DFT results

Compound & Space group & Case & Functional & Remark & Result & experimental value \\
\hline
scheelite calcium tungstate & - & point defect Ru_Ca, x_Ru = 10% & DFT-HSE06 & - & calculated widest gap near the Fermi level 2.869 eV; calculated gap between filled and empty levels 2.869 eV; net spin moment of the cell 4 μB; largest spin moment on one atom 3.289 μB & - \\
WMoSSe3 & - & point defect Nb_W in a sheet, 1 out of 6 & DFT-HSE06 & doubtful: the k-mesh, or the interpolation on it, may be too coarse & calculated widest gap near the Fermi level 1.906 eV & - \\
trigonal ordered CdS0.375Se0.625 & P3m1 & - & HSEsol & - & calculated widest gap near the Fermi level 1.500 eV; calculated gap between filled and empty levels 1.500 eV & - \\
Pt2S2SeTe & P21/m & Br substituting for S (site 1 of 2), 1 in 8 & HSE06+D3(BJ) & - & calculated widest gap near the Fermi level 0.234 eV; calculated gap between filled and empty levels 0.000 eV & - \\
monoclinic H2VO3 & C2/c & point defect Ta_V, x_Ta = 12.5% & HSE06+D3(BJ) & doubtful & calculated widest gap near the Fermi level 1.765 eV & - \\
monoclinic Ag2Al2S3Se & C2 & point defect Na_Ag, 1 out of 8 & B3PW91 & - & calculated widest gap near the Fermi level 3.325 eV; calculated gap between filled and empty levels 3.325 eV & - \\
orthorhombic ordered Ge0.75Si0.25 & Pmmn & point defect v_Si×, simulation box of 32 atoms & DFT-HSE06 & - & calculated widest gap near the Fermi level 0.213 eV; calculated gap between filled and empty levels 0.000 eV & - \\
tetragonal NaBaAgSnSe4 & I-4 & - & PBEsol+D3(BJ) & doubtful: the result may have an error that comes from the set-up or the analysis & calculated widest gap near the Fermi level 0.799 eV & - \\
γ-lithium thiophosphate & - & - & PBE0 & - & calculated widest gap near the Fermi level 4.660 eV; calculated gap between filled and empty levels 4.660 eV & - \\
hexagonal Bi2Si3O9 & P63/m & point defect In_Si, 1 out of 6 & DFT-PBEsol & - & calculated widest gap near the Fermi level 3.430 eV; calculated gap between filled and empty levels 0.000 eV & - \\
triclinic Ba4Mg2AsO5 & P1 & middle impurity pair & DFT-PBEsol & - & calculated widest gap near the Fermi level 1.154 eV; calculated gap between filled and empty levels 1.154 eV & - \\
tetragonal KNaMg2Bi2 & P4mm & point defect v_Mg×, simulation box of 24 atoms & DFT-HSE06 & - & calculated widest gap near the Fermi level 0.348 eV; calculated gap between filled and empty levels 0.000 eV; largest spin moment on one atom 0.000 μB & - \\
ilmenite-type magnesium metasilicate & - & point defect Re_Si, 1 out of 8 & DD-r2SCANH & - & calculated widest gap near the Fermi level 5.700 eV; calculated gap between filled and empty levels 5.700 eV; net spin moment of the cell 3 μB; largest spin moment on one atom 2.764 μB & undoped MgSiO3 (enstatite, Pbca): band gap 8.8 eV (300 K, normal-incidence specular reflectance) \\
monoclinic In3Al3As2Sb4 & Cm & - & DFT-r2SCAN & - & calculated widest gap near the Fermi level 0.244 eV; calculated gap between filled and empty levels 0.244 eV & - \\
rhombohedral Y3ScO6 & R-3 & - & ωB97X & - & calculated widest gap near the Fermi level 11.10 eV; calculated gap between filled and empty levels 11.10 eV & - \\
Sr2Nb2O7 & C2/m & - & DFT-HSE06 & - & calculated widest gap near the Fermi level 5.678 eV; calculated gap between filled and empty levels 5.678 eV & Sr2Nb2O7 (phase not stated): band gap 3.9 eV (indirect, with tail to 3.4 eV, photoelectrolysis quantum efficiency) \\